compound	case	functional	remark	result
reaction Al(dmap)(CH3)2* → Al(CH3)2* + dmap* on Al-terminated Ni2Al3(10-11)	dmap: 1-dimethylamino-2-propoxide	harmonic transition-state theory on r2SCAN+rVV10//rev-vdW-DF2	the same calculation in rev-vdW-DF2 missed its lab check on barriers; the barrier may be too low, as DFT didn't follow the whole path; DFT didn't follow the whole path	lg(k_fwd/s⁻¹) at 200 °C 7.9; lg(k_fwd/s⁻¹) at 300 °C 8.7; lg(k_fwd/s⁻¹) at 400 °C 9.3; log10(k_rev/s⁻¹) at 300 °C, per site at unit coverages 4.8; log10 of the reaction probability per gas-surface collision at 300 °C 0.0
dissociation of adsorbed (CH3)3CNH2 into adsorbed CH3C(CH2)(CH3)NH2 and H on NH-precovered Mo(110) (10.7 NH per nm²)	1.12 nm² cell	harmonic transition-state theory on optB88-vdW//rev-vdW-DF2	the same calculation in rev-vdW-DF2 missed its lab check on clean surfaces' barriers; may be too fast, as any rise to the separated fragments isn't counted	lg(k_fwd/s⁻¹) at 200 °C -0.6; lg(k_fwd/s⁻¹) at 300 °C 1.6; lg(k_fwd/s⁻¹) at 400 °C 3.1; decadic logarithm of the reactive sticking coefficient at 300 °C in the absence of blocking by the layer -9.9
reaction Ru(chd)(CO)3* → Ru(CO)3* + chd* on Al-terminated RuAl(100) precovered with 4.3 C2H5 per nm²	1.61 nm² cell, chd: 1,3-cyclohexadiene	harmonic transition-state theory on r2SCAN+rVV10//rev-vdW-DF2	the same calculation in rev-vdW-DF2 missed its lab check on clean surfaces' barriers; may be too fast, as any rise to the separated fragments isn't counted	lg(k_fwd/s⁻¹) at 200 °C 3.2; lg(k_fwd/s⁻¹) at 300 °C 4.8; lg(k_fwd/s⁻¹) at 400 °C 5.9
the reaction TiBr* → Ti* + Br* on Si/Ti-terminated C54-TiSi2(131) (axes a < b < c)	-	harmonic transition-state theory on optB88-vdW//rev-vdW-DF2	the same calculation in rev-vdW-DF2 missed its lab check on barriers	lg(k_fwd/s⁻¹) at 200 °C 4.4; lg(k_fwd/s⁻¹) at 300 °C 5.8; lg(k_fwd/s⁻¹) at 400 °C 6.7; log10(k_rev/s⁻¹) at 300 °C, per site at unit coverages 11.2
reaction Ru(hfac)2(CO)2* → Ru(CF3C(O)CC(CF3)O)(hfac)(CO)2* + H* on Ru(0001) precovered with 0.6 hfac per nm²	1.59 nm² cell, hfac: hexafluoroacetylacetonate	harmonic transition-state theory on r2SCAN+rVV10//rev-vdW-DF2	the same calculation in rev-vdW-DF2 missed its lab check on clean surfaces' barriers; an adsorbed state may be short-lived; may be too fast, as any rise to the separated fragments isn't counted	lg(k_fwd/s⁻¹) at 200 °C 5.1; lg(k_fwd/s⁻¹) at 300 °C 6.6; lg(k_fwd/s⁻¹) at 400 °C 7.6
the reaction RhCl(CO)2* → RhCl(CO)* + CO* on Si-terminated MnP-type RhSi(011) (axes b < a < c) precovered with 12.6 H per nm²	1.58 nm² cell	harmonic transition-state theory on optB88-vdW//rev-vdW-DF2	the same calculation in rev-vdW-DF2 missed its lab check on clean surfaces' barriers; the layer rearranges into a higher form than its reference, and a lower one may exist; it may split as it lands; the barrier may be too high, as the path starts above the reactants' lowest state; the saddle has no imaginary mode on a rigid slab; may be too fast, as any rise to the separated fragments isn't counted	lg(k_fwd/s⁻¹) at 200 °C -2.0; lg(k_fwd/s⁻¹) at 300 °C 0.5; lg(k_fwd/s⁻¹) at 400 °C 2.3
surface reaction AlH2(CH3)* → AlH2* + CH3* on η2 CuAl(001) (Al/Cu termination, b < c < a setting)	-	harmonic transition-state theory on RPBE//rev-vdW-DF2	-	lg(k_fwd/s⁻¹) at 200 °C 2.0; lg(k_fwd/s⁻¹) at 300 °C 3.8; lg(k_fwd/s⁻¹) at 400 °C 5.0; log10(k_rev/s⁻¹) at 300 °C, per site at unit coverages 6.0; log10 of the reaction probability per gas-surface collision at 300 °C -0.1
elementary step SiClCH3* → CH3* + SiCl* on CoSi2(110) with mixed Co/Si termination	-	harmonic transition-state theory on r2SCAN+rVV10//rev-vdW-DF2	the same calculation in rev-vdW-DF2 missed its lab check on barriers	lg(k_fwd/s⁻¹) at 200 °C 2.0; lg(k_fwd/s⁻¹) at 300 °C 3.8; lg(k_fwd/s⁻¹) at 400 °C 5.0; log10(k_rev/s⁻¹) at 300 °C, per site at unit coverages 1.1
elementary step Rh(CH2CHCH2)3* + O* → Rh(CH2CHCH2)2(CH2CHCH)* + OH* on Rh(111)	-	harmonic transition-state theory on rev-vdW-DF2	this method missed its lab check on barriers; a lower path, on which other bonds change too, may exist; the barrier may be far too high, as the path may not begin at the reactant's lowest pose	log10 of the forward rate coefficient in s⁻¹ per surface site at 200 °C, for unit coverages of the reactants 0.0; log10 of the forward rate coefficient in s⁻¹ per surface site at 300 °C, for unit coverages of the reactants 2.3; log10 of the forward rate coefficient in s⁻¹ per surface site at 400 °C, for unit coverages of the reactants 4.0
the reaction MoI2* + H* → MoI* + HI* on Mo/Si-terminated tetragonal MoSi2(110)	-	harmonic transition-state theory on optB88-vdW//rev-vdW-DF2	the same calculation in rev-vdW-DF2 missed its lab check on barriers; a lower path, on which other bonds change too, may exist	log10 of the forward rate coefficient in s⁻¹ per surface site at 200 °C, for unit coverages of the reactants -8.2; log10 of the forward rate coefficient in s⁻¹ per surface site at 300 °C, for unit coverages of the reactants -4.5; log10 of the forward rate coefficient in s⁻¹ per surface site at 400 °C, for unit coverages of the reactants -1.9; log10(k_rev/s⁻¹) at 300 °C, per site at unit coverages 11.8
reaction of adsorbed N2H4 with adsorbed I to produce adsorbed NH2NH and HI on the Mo/N-terminated (001) surface of β-Mo2N	-	harmonic transition-state theory on RPBE//rev-vdW-DF2	-	log10 of the forward rate coefficient in s⁻¹ per surface site at 200 °C, for unit coverages of the reactants -4.8; log10 of the forward rate coefficient in s⁻¹ per surface site at 300 °C, for unit coverages of the reactants -1.6; log10 of the forward rate coefficient in s⁻¹ per surface site at 400 °C, for unit coverages of the reactants 0.6; log10(k_rev/s⁻¹) at 300 °C, per site at unit coverages 11.4
the reaction NH3* + Cl* → NH2* + HCl* on Al-terminated NiAl(100)	-	harmonic transition-state theory on r2SCAN+rVV10//rev-vdW-DF2	the same calculation in rev-vdW-DF2 missed its lab check on barriers; a lower minimum lies just before the saddle; a reactant or product has no intact minimum	log10 of the forward rate coefficient in s⁻¹ per surface site at 200 °C, for unit coverages of the reactants -6.2; log10 of the forward rate coefficient in s⁻¹ per surface site at 300 °C, for unit coverages of the reactants -3.0; log10 of the forward rate coefficient in s⁻¹ per surface site at 400 °C, for unit coverages of the reactants -0.8
ligand release Al(CH3CH(CH2)CH3)F* → AlF* + CH3CH(CH2)CH3* on the Al-terminated D023 ZrAl3(110) slab	-	harmonic transition-state theory on optB88-vdW//rev-vdW-DF2	the same calculation in rev-vdW-DF2 missed its lab check on barriers	lg(k_fwd/s⁻¹) at 200 °C 6.1; lg(k_fwd/s⁻¹) at 300 °C 7.2; lg(k_fwd/s⁻¹) at 400 °C 8.1; log10(k_rev/s⁻¹) at 300 °C, per site at unit coverages 11.3
SiH3Cl(ads) → SiH2Cl(ads) + H(ads) on Mo3Si(110) (Si termination, O precoverage 17.0 nm⁻²)	1.35 nm² cell	harmonic transition-state theory on RPBE//rev-vdW-DF2	the surface itself rearranges; the layer rearranges into a lower form than its reference; it may split as it lands; the layer has a lower arrangement that the search missed; counts from the reactant's rearranged layer; the top may be too high, as its layer is in a higher form than the reactant's; the search may have missed a lower arrangement of the layer; may include a further rebuilding of the surface; only an estimate, as no saddle converged; the reactant is unbound in this method, so this means little	lg(k_fwd/s⁻¹) at 200 °C -39.1; lg(k_fwd/s⁻¹) at 300 °C -30.4; lg(k_fwd/s⁻¹) at 400 °C -24.2
reaction SiH2Cl2* → SiHCl2* + H* on Co/Si-terminated CoSi(100) precovered with 1.9 (EtCp) per nm²	1.56 nm² cell	harmonic transition-state theory on RPBE//rev-vdW-DF2	it may split as it lands	lg(k_fwd/s⁻¹) at 200 °C 11.1; lg(k_fwd/s⁻¹) at 300 °C 11.5; lg(k_fwd/s⁻¹) at 400 °C 11.8
the reaction Si2H6* → 2 SiH3* on Ni/Si-terminated NiSi(111) precovered with 6.9 Cl per nm²	1.16 nm² cell	harmonic transition-state theory on RPBE//rev-vdW-DF2	the surface itself rearranges; the layer rearranges into a higher form than its reference, and a lower one may exist; only an estimate, as no saddle converged; the reactant is unbound in this method, so this means little	lg(k_fwd/s⁻¹) at 200 °C -5.5; lg(k_fwd/s⁻¹) at 300 °C -2.5; lg(k_fwd/s⁻¹) at 400 °C -0.4
elementary step CH3NC(CH3)NC* + * → CH2NC(CH3)NC* + H* on Co(0001)	-	harmonic transition-state theory on rev-vdW-DF2	this method missed its lab check on barriers	lg(k_fwd/s⁻¹) at 200 °C 5.8; lg(k_fwd/s⁻¹) at 300 °C 7.0; lg(k_fwd/s⁻¹) at 400 °C 7.8; log10(k_rev/s⁻¹) at 300 °C, per site at unit coverages 6.7
the reaction Pt(CH2CHCH2)2* + O* → Pt(CH2CHCH2)(CH2CHCH)* + OH* on Pt(111)	-	harmonic transition-state theory on rev-vdW-DF2	this method missed its lab check on barriers	log10 of the forward rate coefficient in s⁻¹ per surface site at 200 °C, for unit coverages of the reactants 1.2; log10 of the forward rate coefficient in s⁻¹ per surface site at 300 °C, for unit coverages of the reactants 3.4; log10 of the forward rate coefficient in s⁻¹ per surface site at 400 °C, for unit coverages of the reactants 5.0; log10(k_rev/s⁻¹) at 300 °C, per site at unit coverages 2.8
reaction Sc(Me-amd)Cp2* → Sc(cyclo[CCHCHCHCH])(Me-amd)(Cp)* + H* on Al/Sc-terminated Al3Sc(111) precovered with 3.4 C2H5 per nm²	2.03 nm² cell, Me-amd: N,N'-dimethylacetamidinate	harmonic transition-state theory on r2SCAN+rVV10//rev-vdW-DF2	the same calculation in rev-vdW-DF2 missed its lab check on clean surfaces' barriers; may be too fast, as any rise to the separated fragments isn't counted	lg(k_fwd/s⁻¹) at 200 °C 0.3; lg(k_fwd/s⁻¹) at 300 °C 2.7; lg(k_fwd/s⁻¹) at 400 °C 4.4; decadic logarithm of the reactive sticking coefficient at 300 °C in the absence of blocking by the layer -9.7
H elimination from the cod ligand, Cu(hfac)(cod)* → Cu(cyclo[CH2CH2CHCHCH2CHCHCH])(hfac)* + H*, on Al-terminated θ-CuAl2(001) at a CH3 precoverage of 3.8 nm⁻²	1.83 nm² cell, cod: 1,5-cyclooctadiene, hfac: hexafluoroacetylacetonate	harmonic transition-state theory on r2SCAN+rVV10//rev-vdW-DF2	the same calculation in rev-vdW-DF2 missed its lab check on clean surfaces' barriers; the surface itself rearranges; a bond is so stretched that an adsorbate may be little more than its pieces; an adsorbed state may be short-lived; it may split as it lands; the search may have missed a lower arrangement of the layer; may be too fast, as any rise to the separated fragments isn't counted	lg(k_fwd/s⁻¹) at 200 °C -6.8; lg(k_fwd/s⁻¹) at 300 °C -3.3; lg(k_fwd/s⁻¹) at 400 °C -0.8
Mo(N(CH3)2)2* → Mo(N(CH3)2)* + N(CH3)2* on Si-terminated Mo5Si3(110)	-	harmonic transition-state theory on RPBE//rev-vdW-DF2	-	lg(k_fwd/s⁻¹) at 200 °C 12.4; lg(k_fwd/s⁻¹) at 300 °C 12.7; lg(k_fwd/s⁻¹) at 400 °C 12.9; log10(k_rev/s⁻¹) at 300 °C, per site at unit coverages 5.9
reaction step Ta(CH3O)(NH2)(ad) → Ta(CH3OH)(NH)(ad) over ε-TaN(10-11) with nitrogen termination	-	harmonic transition-state theory on r2SCAN+rVV10//rev-vdW-DF2	the same calculation in rev-vdW-DF2 missed its lab check on barriers	lg(k_fwd/s⁻¹) at 200 °C -5.3; lg(k_fwd/s⁻¹) at 300 °C -2.3; lg(k_fwd/s⁻¹) at 400 °C -0.1; log10 k_r (s⁻¹) for the reverse reaction at 300 °C 8.4
SiFI3(ads) → SiI3(ads) + F(ads) on clean Si-terminated ZrSi2(021), axes c < a < b	-	harmonic transition-state theory on r2SCAN+rVV10//rev-vdW-DF2	the same calculation in rev-vdW-DF2 missed its lab check on barriers; the path may rise further; only an estimate, as no saddle converged; further bonds break past the saddle	lg(k_fwd/s⁻¹) at 200 °C 12.2; lg(k_fwd/s⁻¹) at 300 °C 12.2; lg(k_fwd/s⁻¹) at 400 °C 12.1; log10(k_rev/s⁻¹) at 300 °C, per site at unit coverages 1.5; log10 of the reaction probability per gas-surface collision at 300 °C 0.0
surface step HfBr4* + H* → HfBr3* + HBr* on the Hf/N-terminated (100) face of HfN	-	harmonic transition-state theory on r2SCAN+rVV10//rev-vdW-DF2	the same calculation in rev-vdW-DF2 missed its lab check on barriers; freeing the products takes more than this barrier; a reactant or product has no intact minimum	log10 of the forward rate coefficient in s⁻¹ per surface site at 200 °C, for unit coverages of the reactants -24.6; log10 of the forward rate coefficient in s⁻¹ per surface site at 300 °C, for unit coverages of the reactants -17.9; log10 of the forward rate coefficient in s⁻¹ per surface site at 400 °C, for unit coverages of the reactants -13.2